Computed values

crystal & space group & system & method & remark & hole effective mass (harmonic mean over directions) [m₀] \\
\hline
orthorhombic Li$_4$TiO$_4$ & Cmcm, no. 63 & uniaxially strained by +1% along [001] & LDA & doubtful & 1.984 \\